Simulation summary

beta-Sn3N4, (0001) surface plane, 5.2-Å-thick slab by DFT (PBEsol) => electron affinity 5.61 eV
orthorhombic MgZn2Se3 (Imm2), (010) surface plane, 18.3-Å-thick slab by DFT (PBE) => ionization energy 6.01 eV
tetragonal BaZrO3 (I4/mcm), neutral V(O) center (site 1 of 2), relative to the pure elements, supercell of 30 atoms by DFT (PBE) => defect formation energy 6.37 eV
tetragonal ScInN2 (P4/mmm) by DFT (PBEsol) (remark: doubtful) => hole mass (harmonic mean over directions) 0.519 m_e
trigonal Al6As2PSb3 (P31m) by PBEsol+D3(BJ) => calculated widest gap near the Fermi level 0.296 eV, calculated gap between filled and empty levels 0.296 eV
TiSSe, sheet by DFT (PBE) => density of states within about 0.4 eV of the Fermi level 0.237 states/eV per atom
Co3NiSiGe (Pm) by MACE-MPA-0 (machine-learned potential) => bulk modulus 207 GPa
orthorhombic WMoSi4 (Fddd), Cr(Mo) center, 1 out of 4 by SevenNet-l3i5 (machine-learned potential) => substitution energy 0.85 eV